First-principles data

| Compound | Space group | Case | Method | Remark | Result |
|---|---|---|---|---|---|
| PtRhRu₂ | P4mm, tetragonal | (110) slab, d_slab = 7.6 Å | r²SCAN | - | density of states N(E) averaged over approximately EF ± 0.2 eV 1.226 states/eV per atom |
| Ca₂Ga₆Y | P6/mmm, hexagonal | (10-10) slab, d_slab = 6.3 Å | HSE12s | doubtful | density of states N(E) averaged over approximately EF ± 0.2 eV 0.539 states/eV per atom |
| Al₄Cu₃Mn | P4/mmm, tetragonal | (110) slab, d_slab = 10.3 Å | HISS | doubtful | density of states N(E) averaged over approximately EF ± 0.2 eV 0.186 states/eV per atom |
| CuFePt | Imm2, orthorhombic | - | LDA | - | density of states N(E) averaged over approximately EF ± 0.2 eV 0.662 states/eV per atom; average vF 3.982 10⁵ m/s; spin polarisation in the vicinity of the Fermi level -49.51 %; maximum local spin moment 2.778 μB |
| Ag₂Au₃Zn₂ | C2/m, monoclinic | (001) slab, d_slab = 12.6 Å | r²SCAN | doubtful | density of states N(E) averaged over approximately EF ± 0.2 eV 0.288 states/eV per atom |
| Ta3Nb2VC6 | C2/m | (010) surface, 4.7 Å film | BEEF-vdW | - | density of states N(E) averaged over approximately EF ± 0.2 eV 0.644 states/eV per atom |
| AgCaPdSi₂ | I-4m2, tetragonal | (100) slab, d_slab = 6.3 Å | r²SCAN | doubtful | density of states N(E) averaged over approximately EF ± 0.2 eV 0.590 states/eV per atom |
| L12 Sn₃U | - | (111) slab, d_slab = 10.5 Å | LDA | not the ground state | density of states N(E) averaged over approximately EF ± 0.2 eV 2.321 states/eV per atom |
| HfS₆TaZr | Cm, monoclinic | - | HSE06+D3(BJ) | - | density of states N(E) averaged over approximately EF ± 0.2 eV 0.212 states/eV per atom |
| Ag4CuIn | P3m1 | (11-20) surface, 7.3 Å film | AM05 | - | density of states N(E) averaged over approximately EF ± 0.2 eV 0.356 states/eV per atom |
| Ga₃IrY₂ | P6₃/mmc, hexagonal | (10-10) slab, d_slab = 9.4 Å | r²SCAN | - | density of states N(E) averaged over approximately EF ± 0.2 eV 0.442 states/eV per atom |
| Co₄CuPt₅ | P4/mmm, tetragonal | (110) slab, d_slab = 7.6 Å | r²SCAN | - | density of states N(E) averaged over approximately EF ± 0.2 eV 0.828 states/eV per atom; spin polarisation in the vicinity of the Fermi level -49.55 %; maximum local spin moment 2.270 μB |
| CuRh₃ | R-3m, rhombohedral | (10-10) slab, d_slab = 7.7 Å | r²SCAN | - | density of states N(E) averaged over approximately EF ± 0.2 eV 1.381 states/eV per atom |
| Sr4Mg3Ag | - | (110) film, about 11 Å thick (on the ordered crystal's own axes), with Ca for the outermost Sr | GGA-PBEsol | - | density of states N(E) averaged over approximately EF ± 0.2 eV 0.913 states/eV per atom |
| Hf2ZnC | R-3m | (11-20) surface, 6.5 Å film | LDA | - | density of states N(E) averaged over approximately EF ± 0.2 eV 0.768 states/eV per atom |
| Ca₃Ga₄Si₂ | - | (110) slab, approximately 8 Å thick, indexed in the ordered unit cell, with Y on the outermost Ca sites | LDA | - | density of states N(E) averaged over approximately EF ± 0.2 eV 0.376 states/eV per atom |